Crystal  Space group  Functional  Bulk modulus B$_{0}$ [GPa]
chromium cobalt aluminum boride Cr$_{4}$CoAlB$_{4}$  Pmm2, orthorhombic  DFT-r2SCAN  249
alpha-chromium tetrafluoride  -  r2SCAN+U+rVV10  36